DFT results

Within vdW-DF3-opt2, α-rubidium telluride(010) (Pnma, No. 62) (11.0 Å thick film) is found to have an E_vac − E_CBM of 2.12 eV. Experimentally, Rb2Te (phase not stated) has an electron affinity of 0.5 eV. The (010) surface of Cd2HgTe3 (Imm2) (6.9 Å film) was studied in DFT-r2SCAN, where its E_vac − E_CBM equals 3.72 eV. An atomically thin sheet of Sc2CF2 (P-3m1, No. 164) (4-layer-thick film) was studied in r²SCAN+rVV10, where its E_vac − E_CBM equals 3.87 eV. Within optB88-vdW, AuKBr3(100) (C2/m, No. 12) (16.2 Å thick film) is found to have an E_vac − E_CBM of 5.20 eV.